Calculated properties

* tetragonal Sr₄P₂O (001) on tetragonal Rb₂CaH₄ (001): r²SCAN+rVV10 with HSE06 band edges VBO (Sr₄P₂O − Rb₂CaH₄) 1.93 eV, CBO (Sr₄P₂O − Rb₂CaH₄) -0.590 eV
* orthorhombic magnesium silicon nitride (010) on orthorhombic Rb₂PtS₂ (001): r²SCAN+rVV10 with HSE06 band edges VBO (MgSiN₂ − Rb₂PtS₂) -1.78 eV, CBO (MgSiN₂ − Rb₂PtS₂) 1.40 eV